Formula  Space group  Case  Theory  Remark  Result
Ru(0001) surface with a monolayer of hydrogen adsorbed at fcc hollow sites  -  intact adsorbed 3-hexyne, coverage 0.99 × 10¹⁴ cm⁻²  r²SCAN on r²SCAN+rVV10 geometries  at best metastable, as a reacted form is lower; a bond of the surface opens  work function with the adsorbate present 4.13 eV
amorphous SiO2 surface with an OH density of 4.1 nm⁻²  -  reaction Ru(tmm)(CO)3 → Ru(tmm)(CO)2* + CO (Ru(tmm)(CO)3 = tricarbonyl(trimethylenemethane)ruthenium) at a full inhibitor layer of butanoic acid (bound by nPrCOOH + OH* → C4H7O2* + H2O; 3.4 per nm²), supercell area of 1.45 nm²  HSE06-D3(BJ)//r²SCAN+rVV10  not checked against measurements; an unconfirmed saddle; one patch of a glass that a learned potential made; the slab has a lower form  ΔETS (vs. separated reactants) 1.42 eV; reaction barrier from the adsorbed state 2.10 eV; change in transition-state energy due to the inhibitor (inhibited − uninhibited, most favorable site on each) 0.47 eV
cubic Cu  Fm-3m  atomic Se adsorbate on the (111)-oriented surface, stepped (332) slab, no reconstruction, step type: B (close-packed, triangular microfacet), terrace width: 11.7 Å, coverage: 1 Se per 7.6 Å of step, site: step, bonded neighbors: 2 edge Cu  DFT-PBEsol  -  height h above the ideal (unrelaxed) step edge 1.48 Å; lateral position relative to the bulk-terminated step edge (lower-terrace side positive) 0.87 Å; minimum Se-Cu distance 2.24 Å
ABC-type thermal ALD of Mo on Mo(110) (A = Mo(C6H6)(CO)3, B = CH3CH2I, C = H2)  -  doses: 10 Pa for 2 s then 100 Pa for 10 s then 100 Pa for 10 s, with 5 s purges  a mean-field microkinetic model on optB88-vdW//rev-vdW-DF2 (worse than guessing on published processes)  this model missed its lab check; the model has no sink for the precursor's carbon, so any that stays limits growth; no growth of Mo, with solid MoC favoured; that may be false, as this functional puts deposition too far uphill; not yet steady  net Mo atom uptake per ALD cycle at 200 °C 0.078 atoms/nm²
amorphous Al2O3 surface with an OH density of 7.2 nm⁻²  -  reaction [C6H13S]* + MoCl5 → Cl* + [C6H13S]MoCl4 at a full inhibitor layer of hexanethiol (bound by HexSH + OH* → C6H13S* + H2O; 4.5 per nm²), less one molecule per cell,, 10 Pa gas pressure, 1.11 nm² cell  transition-state theory on r²SCAN+rVV10  not checked against measurements; in the adsorbed product the ligand only bridges to the surface; one patch of a glass that a learned potential made; the separated products may be too high; the slab has a lower form; with estimated vibrations  Ea for desorption of the gaseous product (Arrhenius, 400 °C) 1.37 eV; log10 of the frequency factor for desorption of the gaseous product in s⁻¹ at 400 °C 21.5; log10 of the rate coefficient for desorption of the gaseous product in s⁻¹ at 400 °C 11.2
slab model of the monoclinic HfO2 (111) surface (P21/c, free-standing, 5 cation layers)  -  4 O replaced by NH on each surface per 49 Å² cell  LDA on r²SCAN+rVV10 geometries  not checked against measurements; sensitive to the arrangement of H  magnitude of the vacuum-level step across the film 0.00 eV
F on O's site in amorphous In-Ga-Zn oxide (In:Ga:Zn = 2:2:1)  -  at an O site originally bonded to Ga at 1.86 Å, In at 2.09 Å, In at 2.23 Å  HSE06 (relaxed in HSE06)  a learned potential made the glass; not checked against measurements; one site in one model  (+/-) thermodynamic transition level below the conduction band edge -0.65 eV
gaseous IrCp(CO)⁺  -  doublet, cation of: carbonyl(cyclopentadienyl)iridium  ωB97X-D3(BJ)  -  zero-point energy correction 2.541 eV
indium gallium oxide (amorphous, 1 In per 2 Ga)  -  O atom (bonded to 2 In and 1 Ga; 2.71 Å from the defect) at interstitial H (charge -1; as H on metal; nearest metals In at 1.8 Å, In at 2.0 Å, Ga at 2.8 Å, In at 3.0 Å and In at 3.6 Å)  LAK on r²SCAN geometries  such values missed their lab check; a learned potential made the glass; usually not the lowest form at this charge; includes a lasting rearrangement of the glass  ¹⁷O NMR quadrupolar coupling parameter C_Q 3.88 MHz
bare amorphous InGaZnO4  -  C atom (bonded to O and W; one of 5 alike) of intact adsorbed W(CO)6, coverage 0.86 per nm²  r²SCAN ΔSCF on r²SCAN+rVV10 geometries  its lab check passed, but had no case like this; one small patch, and a learned potential made the glass; a bond of the surface opens; less sure, as electrons probably drifted into a level that the hole pulls down  C 1s core ionization energy (relative to the vacuum level of the surface with no adsorbate, calibrated using one experimental peak) 293.16 eV
gas-phase dissociative electron attachment e⁻ + Sc(vinyl)Cl2 → Sc(vinyl)Cl + Cl⁻  -  -  B2GP-PLYP-D3(BJ)//ωB97X-D3(BJ)  not checked against measurements  Eth (thermochemical, 0 K) 1.79 eV
Ir(hfac) adsorbed on Ir(211)  -  hfac: hexafluoroacetylacetonate  rev-vdW-DF2  -  q_ads (Bader) -0.66 e; adsorption-induced work function change at a coverage of one adsorbate per 1.82 nm² 0.21 eV; wavenumber of the stiffest harmonic adsorbate mode 3052 1/cm
Zn(iPr-amd)(C2H5) adsorbed on Co(0001)  -  iPr-amd: N,N'-diisopropylacetamidinate  r²SCAN+rVV10//rev-vdW-DF2  the same calculation in rev-vdW-DF2 missed its lab check  ΔE_ads (negative for stable adsorption) -2.64 eV; reaction energy to form it from solid zinc and gaseous CH4, NH3 and H2 7.27 eV
gas-phase dissociative electron attachment e⁻ + ZnCl(hfac) → Zn(hfac) + Cl⁻  -  hfac: hexafluoroacetylacetonato  ωB97M-V//ωB97X-D3(BJ)  not checked against measurements  Eth (thermochemical, 0 K) 0.88 eV
amorphous TiO2 with 4.1 OH per nm²  -  trichloro(cyclopentadienyl)hafnium adsorbed, 1.46 nm² cell  transition-state theory on HSE06-D3(BJ)//r²SCAN+rVV10  not checked against measurements; one patch of a glass that a learned potential made  molecular desorption activation energy from the local Arrhenius slope at 250 °C 1.89 eV; log10 of the rate coefficient for molecular desorption in s⁻¹ at 150 °C -3.3; log10 of the rate coefficient for molecular desorption in s⁻¹ at 250 °C 1.0; log10 of the rate coefficient for molecular desorption in s⁻¹ at 350 °C 3.9; log10 of the rate coefficient for molecular desorption in s⁻¹ at 450 °C 6.0
ZnF2 (110) surface  -  ligand transfer F* + Hhfac → hfac* + HF, which hands hfac to a top Zn atom (originally bonded to 5 F), cell area 1.65 nm²  rev-vdW-DF2//r²SCAN+rVV10  r2SCAN+rVV10 missed its lab check on barriers; a lower path may exist; no saddle was found; the product has a lower form  energy barrier from the adsorbed state 1.11 eV; maximum energy climb along the path through desorption, from any state to a later one 1.11 eV
amorphous In-Ga-Zn oxide (In:Ga:Zn = 5:1:3)  -  O atom (bonded to 2 In and 1 Zn at 1.91 to 2.13 Å), defect-free, quenched sample 3  HSE06 on r²SCAN geometries  such values missed their lab check; a learned potential made the glass  ¹⁷O NMR quadrupolar coupling parameter C_Q 3.59 MHz
P21/c monoclinic phase of Hf0.5Zr0.5O2 with Zn dopants at 3.12% of cation sites and charge-neutralizing O vacancies at 1.56% of sites  -  εxx = εyy = +2% referred to the polar phase's (001) plane, this phase's own lowest-energy orientation, one SQS realization, Zr16Hf15ZnO63  r²SCAN+rVV10  -  effective coordination number of oxygen 3.4; average length of bonds to O 2.130 Å
gas-phase ion-pair formation e⁻ + MoCp2(OMe) → MoCp2⁺ + OCH3⁻ + e⁻  -  -  PBE0-D3(BJ)//ωB97X-D3(BJ)  not checked against measurements  Eth (thermochemical, 0 K) 6.96 eV
indium zinc oxide (amorphous, 1 In per 3 Zn)  -  O atom (bonded to 4 Zn; 3.20 Å from the defect) at an O vacancy (charge 0; the missing O was bonded to 1 In and 3 Zn; nearest metals Zn at 1.6 Å, Zn at 1.8 Å, In at 1.9 Å, Zn at 3.1 Å and Zn at 3.2 Å)  LAK on r²SCAN geometries  such values missed their lab check; a learned potential made the glass; it may ionize in a larger cell  ¹⁷O NMR quadrupolar coupling parameter C_Q -3.93 MHz
gas-phase reaction Al(CH3CH(CH3)O)(CH3)2 + Si(OCH3)(OSiH3)3 → Al(CH3O)(CH3)2 + Si(OSiH3)3(OCH(CH3)2)  -  second reactant: a molecular model of a methoxy group; surface modeled: silica  PW6B95-D3(BJ)//ωB97X-D3(BJ)  not checked against measurements; the pair has a much lower bound form, so the molecule may stay on the site instead  ΔH of reaction at 298 K -3.9 kJ/mol
MoOCl4 + SiI3 → MoOCl3 + SiClI3 reaction with all species adsorbed on the Si-terminated (112) surface of the tetragonal phase of MoSi2  -  -  r²SCAN+rVV10//rev-vdW-DF2  the same calculation in rev-vdW-DF2 missed its lab check; the surface itself rearranges; a much lower path may exist  ETS − EIS, with the reactants adsorbed separately as the initial state 1.85 eV
isolated system of one neutral argon atom and one neutral silver atom  -  ΔE = E_pair − ΣE_atom, lowest electronic state identified  scalar-relativistic CCSD(T)  not checked against measurements  interatomic potential at 0.7 Å 532.4 eV; interatomic potential at 0.8 Å 315.4 eV; interatomic potential at 0.9 Å 192.7 eV; interatomic potential at 1 Å 122.4 eV; interatomic potential at 1.1 Å 80.31 eV; interatomic potential at 1.2 Å 53.66 eV
the gas-phase ligand exchange MoO2I2 + Si2H6 → MoH(O)2I + SiH3SiH2I  -  -  transition-state theory with Eckart tunneling on ωB97M-V//ωB97X-D3(BJ)  not checked against measurements  decadic logarithm of the reaction rate constant in cm³ per molecule per second at 100 °C in the high-pressure limit -30.3; decadic logarithm of the reaction rate constant in cm³ per molecule per second at 200 °C in the high-pressure limit -27.0; decadic logarithm of the reaction rate constant in cm³ per molecule per second at 300 °C in the high-pressure limit -24.8; decadic logarithm of the reaction rate constant in cm³ per molecule per second at 400 °C in the high-pressure limit -23.3